amorphous SiO2 with 4.1 Si-CH3 per nm², surface Si atom (bonded to 2 O and C, and to O of the adsorbate; 1.8 Å below the adsorbate-free surface's top heavy atom) beside reacted butanal (turned into C5H11O (with CH3 from the slab, on Si)), coverage 0.69 per nm² / r2SCAN on r2SCAN+rVV10 geometries (remark: one small patch, and a learned potential made the glass; other products may be lower) / Bader charge of Si (ground state) 3.12 e / Bader charge of Si (with the core hole, counting its charge) 3.01 e